- BaRhSbO6 (P312, no. 149): vdW-DF-cx max. atomic spin moment ms 1.010 μ_B
- MnNi3 (I4/mmm, no. 139), neutral Mn-on-Ni antisite (site 2 of 2), 32-atom cell: r2SCAN (remark: not the ground state) max. atomic spin moment ms 3.604 μ_B
- Rb2KTeH (P4/mmm, no. 123), substitutional Bi impurity at the Te site, 1 in 8: optB86b-vdW (remark: doubtful: differences from other cells or methods may come from unequal k-meshes, smearings or other settings) max. atomic spin moment ms 0.325 μ_B
- BaMnPtO6(11-20) (P312, no. 149), 5.1 Å film: TASK max. atomic spin moment ms 2.076 μ_B